Simulation summary

At the r²SCAN level, La3RhSn3 [#12] shows a single-crystal elastic constant C46 of 0.3 GPa.